With HSE06+rVV10 on r2SCAN+rVV10 geometries, we obtain for single Bi atom on freestanding pristine monolayer 1T-PtSe2 (where it lands, in a periodic sheet of 48 atoms) an E_HOMO vs. vacuum level on the side with the atom of -5.23 eV and a lowest unoccupied level relative to vacuum on the atom side of -4.46 eV.
Calculations on an O atom (in Cl2HHfO; bonded to H and Hf; accepting an H bond from O) of the adsorbed product of the step O-HfCl3* + H2O → O-HfCl2(OH)* + HCl (earlier: HfCl4 binds at O-H and loses Cl as HCl) on a-Ta2O5 functionalized with OH at 4.7 groups/nm² (coverage 0.79 per nm²) with PBEsol ΔSCF on r2SCAN+rVV10 geometries (remark: its lab check passed, but had no case like this; one small patch, and a learned potential made the glass; the surface is metastable, as it has a lower form; the product may have lower forms) yield an O 1s core-electron binding energy (CEBE) from the adsorbate-free substrate's vacuum level on a scale anchored to one measured line of 536.18 eV and a XPS chemical shift of O 1s from the substrate component of 0.83 eV.
Calculations on lanthanum-doped tetragonal Hf0.5Zr0.5O2 (space group P42/nmc) with La on 12.5% of its cation sites and compensating vacancies on 3.12% of its O sites (clamped to the polar phase's (111) plane at -2% biaxial strain, in its own lowest orientation, one quasi-random Hf14Zr14La4O62 cell) with r2SCAN meta-GGA (remark: the same calculation in r2SCAN+rVV10 missed its lab check; the tetragonal cell is distorted, and is tetragonal only on average) yield a mean strain-clamped static permittivity, electronic plus ionic of 31.8, a strain-clamped static relative permittivity normal to the film, c axis at about 55° to the normal of 38.1, a lowest principal static dielectric constant at constant strain of 25.6, an intermediate principal clamped static permittivity ε^S of 28.9 and an ε_max^S (static, largest principal value) of 40.8.
With GGA-PBEsol, we obtain for a cluster of 3 rhodium atoms on the ruthenium (0001) surface with a quarter monolayer of oxygen ordered (2×2) in hcp hollow sites (lowest form found, unreacted with the surface) (remark: the same calculation in r2SCAN+rVV10 missed its lab check; rests on an intact structure that is metastable against reacting with the surface) an Eb/n relative to isolated adatoms (positive = attractive) of 0.53 eV, a detachment energy of one atom to an isolated adatom of 0.92 eV, a ΔE per atom relative to bulk metal of 1.27 eV and a mean adsorption energy per atom relative to free atoms (positive = exothermic) of 5.40 eV.